Simulation summary

Q: What does r2SCAN+rVV10 give for an I atom (bonded to Si; accepting an H bond from O) of intact adsorbed SiH2I2 on OH-terminated amorphous Al2O3 (7.2 OH nm⁻²) (0.90 nm⁻² coverage) (remark: one small patch, and a learned potential made the glass; the surface is metastable, as it has a lower form; partly dissociated, with a bond stretched by over 18%; a bond of the surface opens)?
A: The bond length I-Si is 2.45 Å, the hydrogen-bond length from H to its acceptor (accepted from O) is 2.85 Å and the height above the adsorbate-free surface's top heavy atom is 1.8 Å.

Q: What does r2SCAN+rVV10 give for an I atom (in HI2Si; bonded to Si; one of 2 alike) of reacted SiH2I2 (split into HI2Si (on O) and H (on Si)) on dried a-SiO2 slab with a free OH coverage of 1.4 nm⁻² and strained Si exposed at the surface (0.69 nm⁻² coverage) (remark: one small patch, and a learned potential made the glass; the surface is metastable, as it has a lower form; other products may be lower)?
A: The bond length I-Si is 2.45 Å and the height above the adsorbate-free surface's top heavy atom is 2.5 Å.

Task: estimate the r2SCAN+rVV10 result for an I atom (bonded to Si; accepting an H bond from O) of intact adsorbed SiH2I2 on OH-terminated amorphous InGaZnO4 (6.9 OH nm⁻²) (0.86 nm⁻² coverage) (remark: one small patch, and a learned potential made the glass; the surface is metastable, as it has a lower form; at best metastable, as a reacted form is lower).
Answer: bond length I-Si 2.47 Å, hydrogen-bond length from H to its acceptor (accepted from O) 2.85 Å and height above the adsorbate-free surface's top heavy atom 2.5 Å

Task: estimate the r2SCAN+rVV10 result for an I atom (bonded to Si, and to Ru of the surface) of intact adsorbed SiH2I2 on (0001) face of ruthenium with 25% of its hcp hollows filled by oxygen in a 2×2 superstructure (0.99 nm⁻² coverage) (remark: at best metastable, as a reacted form is lower).
Answer: bond length I-Si 2.75 Å, bond length I-Ru (to the surface) 2.68 Å and height above the adsorbate-free surface's top heavy atom 1.5 Å

Q: What does r2SCAN+rVV10 give for an I atom (in H2ISi; bonded to Si) of reacted SiH2I2 (split into ClH2ISi (with Cl from the slab, with no bond to the surface) and I (on Si)) on Si(100)-(2×1), with one Cl on each dimer atom (coverage 0.85 per nm²) (remark: other products may be lower)?
A: The bond length I-Si is 2.44 Å and the height above the adsorbate-free surface's top heavy atom is 3.5 Å.